DFT results

Q: What does r2SCAN give for CeNi9Si4 (I4/mcm)?
A: The Si 3p orbital occupancy per atom is 3.0 and the band center ε_3p − EF of occupied Si states is -4.57 eV.

Q: What does r2SCAN give for K2Y4Cu4Se9 (C2/m, no. 12)?
A: The K 3p orbital occupancy per atom is 6.0, the centre of gravity of the occupied K 3p states with respect to the top of the valence band is -14.07 eV, the Y 4d orbital occupancy per atom is 1.9, the Cu 3d orbital occupancy per atom is 9.8, the centre of gravity of the occupied Cu 3d states with respect to the top of the valence band is -1.97 eV and the Se 4p orbital occupancy per atom is 4.9.

Q: What does r²SCAN+U give for AcInPuO6 (P-31c, no. 163)?
A: The Ac 5f orbital occupancy per atom is 0.4, the centre of gravity of the occupied Ac 5f states with respect to the top of the valence band is -2.20 eV, the Pu 6d orbital occupancy per atom is 1.6, the centre of gravity of the occupied Pu 6d states with respect to the top of the valence band is -3.60 eV, the Pu 5f orbital occupancy per atom is 4.7 and the centre of gravity of the occupied Pu 5f states with respect to the top of the valence band is -1.94 eV.

Task: estimate the r2SCAN result for LiIrF6 (R-3).
Answer: Ir 5d orbital occupancy per atom 6.0, centre of gravity of the occupied Ir 5d states with respect to the top of the valence band -4.84 eV, F 2p orbital occupancy per atom 5.5 and centre of gravity of the occupied F 2p states with respect to the top of the valence band -4.35 eV